the gas-phase dissociation SiCl3(hmds)⁻ → SiCl2(hmds)⁻ + Cl, hmds: bis(trimethylsilyl)amido by ωB97M-V//ωB97X-D3(BJ) (remark: not checked against measurements) → 0 K dissociation energy 2.66 eV
gas-phase dissociation Ti(OMe)4(OMe2)⁺ → Ti(OMe)4 + Me2O⁺ by ωB97M-V//ωB97X-D3(BJ) (remark: not checked against measurements) → 0 K dissociation energy 1.98 eV
gas-phase dissociation Ti(GeH3)(NMe2)3⁻ → Ti(GeH3)(NMe2)2⁻ + NMe2 by ωB97M-V//ωB97X-D3(BJ) (remark: not checked against measurements) → 0 K dissociation energy 3.53 eV
the gas-phase dissociation Se(NEt2)(OH)⁺ → Se(NEt2)⁺ + OH by ωB97M-V//ωB97X-D3(BJ) (remark: not checked against measurements; the ion is at best metastable) → 0 K dissociation energy 2.50 eV